Calculated properties

With PW91, we obtain for Bi2TiAlO6 (P4/mmm) a density of states within about 0.2 eV of the Fermi level of 0.292 states/eV per atom.
With rev-vdW-DF2, we obtain for Ga2OTeI2 (Pmm2) (on the lattice of Cr2OTeI2) a density of states within about 0.2 eV of the Fermi level of 0.337 states/eV per atom.
With LDA, we obtain for CuAl4 (I4/mmm) a density of states within about 0.2 eV of the Fermi level of 0.339 states/eV per atom.
With PBE, we obtain for a sheet of TaSnS3Se (+2% biaxial strain in its plane) a density of states within about 0.2 eV of the Fermi level of 0.344 states/eV per atom.
With PBEsol, we obtain for AuCu2Sn (Pmmn) (under +1.12% shear between [001] and [010]) a density of states within about 0.2 eV of the Fermi level of 0.258 states/eV per atom, an energy relative to the unstrained cell of 0.102 meV/atom and a shear stress of 0.221 GPa.
With PBEsol, we obtain for PdCoNi (P-6m2) a density of states within about 0.2 eV of the Fermi level of 1.282 states/eV per atom, a mean Fermi velocity of 2.172 10⁵ m/s, a spin polarisation near the Fermi level of -78.06 % and a largest spin moment on one atom of 2.015 μB.
With revPBE, we obtain for C40 titanium disilicide (P6_222) a density of states within about 0.2 eV of the Fermi level of 0.416 states/eV per atom.
With PBE, we obtain for Ti7Nb2 (P-6m2) a density of states within about 0.2 eV of the Fermi level of 1.304 states/eV per atom.
Calculations on Ti3MoSi3Ge (Pm) ((001)-plane biaxial strain: +2%) with r2SCAN yield a density of states within about 0.2 eV of the Fermi level of 0.519 states/eV per atom.
With PBE, we obtain for Ta3TiVC5 (I4mm) (+2.25% uniaxial strain along [001]) a density of states within about 0.2 eV of the Fermi level of 0.424 states/eV per atom, an energy relative to the unstrained cell of 9.478 meV/atom and a uniaxial stress, positive in tension of 12.15 GPa.
With r2SCAN, we obtain for Ba2NaOsO6 (Fm-3m) a density of states within about 0.2 eV of the Fermi level of 0.413 states/eV per atom, a spin polarisation near the Fermi level of 92.40 % and a largest spin moment on one atom of 0.439 μB.
With LDA, we obtain for PtPdNi2 (P4mm) a density of states within about 0.2 eV of the Fermi level of 1.604 states/eV per atom, a mean Fermi velocity of 2.438 10⁵ m/s, a spin polarisation near the Fermi level of -56.52 % and a largest spin moment on one atom of 0.779 μB.
Calculations on a sheet of NbW3S8 (+1.2% uniaxial strain along a shortest lattice vector) with GFN1-xTB (tight binding) yield a density of states within about 0.2 eV of the Fermi level of 0.499 states/eV per atom, an energy relative to the unstrained cell of 1.125 meV/atom and a uniaxial stress, positive in tension of 1.069 N/m.
With PBEsol, we obtain for Cr3Mn3Zn2C2 (P-4m2) ((110)-plane biaxial strain: -0.75%) a density of states within about 0.2 eV of the Fermi level of 0.916 states/eV per atom, a spin polarisation near the Fermi level of 19.75 % and a largest spin moment on one atom of 2.356 μB.
With PBE, we obtain for PdAuPb4 (I422) ((001)-plane biaxial strain: +1.2%) a density of states within about 0.2 eV of the Fermi level of 0.470 states/eV per atom and a mean in-plane stress, positive in tension of 0.810 GPa.
With LDA, we obtain for aluminium antimonide (Cm) (space group Cm before optimization) a density of states within about 0.2 eV of the Fermi level of 0.460 states/eV per atom.
With r2SCAN, we obtain for GaAgTe2 (P-42_1m) a density of states within about 0.2 eV of the Fermi level of 0.273 states/eV per atom.
With PBE, we obtain for Mn2Pd3Ag3 (I4mm) a density of states within about 0.2 eV of the Fermi level of 0.339 states/eV per atom, a spin polarisation near the Fermi level of -7.95 % and a largest spin moment on one atom of 4.013 μB.
Calculations on Bi2FeAlO6 (P4/mmm) (pressurized to 1.5 GPa) with optB88-vdW yield a density of states within about 0.2 eV of the Fermi level of 0.328 states/eV per atom and a spin polarisation near the Fermi level of -61.25 %.
Calculations on IrPtAl2 (P4/mmm) ((001)-plane biaxial strain: +2%) with revTPSS yield a density of states within about 0.2 eV of the Fermi level of 0.270 states/eV per atom and a mean Fermi velocity of 7.602 10⁵ m/s.
Calculations on NbMoRuCo (Pmmm) ((100)-plane biaxial strain: +0.5%) with r2SCAN yield a density of states within about 0.2 eV of the Fermi level of 0.991 states/eV per atom and a mean Fermi velocity of 4.733 10⁵ m/s.
Calculations on V2Se5 (I4/mmm) with revPBE yield a density of states within about 0.2 eV of the Fermi level of 0.754 states/eV per atom.
Calculations on CsBiO3 (Pm-3m) with LDA (remark: doubtful) yield a density of states within about 0.2 eV of the Fermi level of 0.674 states/eV per atom.
With WC, we obtain for elemental iron (Fm-3m) a density of states within about 0.2 eV of the Fermi level of 1.611 states/eV per atom and a mean Fermi velocity of 3.783 10⁵ m/s.
Calculations on SnSi3Ge4 (P3m1) with LDA yield a density of states within about 0.2 eV of the Fermi level of 0.097 states/eV per atom.
Calculations on inverse Heusler Fe2NiSi with PBEsol yield a density of states within about 0.2 eV of the Fermi level of 0.991 states/eV per atom, a mean Fermi velocity of 2.773 10⁵ m/s, a spin polarisation near the Fermi level of -50.23 % and a largest spin moment on one atom of 2.472 μB.
Calculations on PbGa (I-4m2) with SCAN yield a density of states within about 0.2 eV of the Fermi level of 0.508 states/eV per atom and a mean Fermi velocity of 11.02 10⁵ m/s.
With r2SCAN, we obtain for Mn2FeNi3 (Pmmm) (-3% uniaxial strain parallel to [100]) a density of states within about 0.2 eV of the Fermi level of 0.748 states/eV per atom, a spin polarisation near the Fermi level of -30.52 % and a largest spin moment on one atom of 3.266 μB.
Calculations on CuInSn (I4mm) (pressurized to 3 GPa) with PW91 (remark: doubtful) yield a density of states within about 0.2 eV of the Fermi level of 0.477 states/eV per atom and a mean Fermi velocity of 9.524 10⁵ m/s.
With PBEsol, we obtain for PbNbCSn (P3m1) a density of states within about 0.2 eV of the Fermi level of 0.661 states/eV per atom.
With PBE, we obtain for InAgO (P4/mmm) a density of states within about 0.2 eV of the Fermi level of 0.167 states/eV per atom and a mean Fermi velocity of 6.978 10⁵ m/s.
Calculations on a sheet of Y2C2IBr (-3% uniaxial strain in its plane, at right angles to a shortest lattice vector) with PBE (remark: doubtful: the k-mesh, or the interpolation on it, may be too coarse) yield a density of states within about 0.2 eV of the Fermi level of 0.294 states/eV per atom.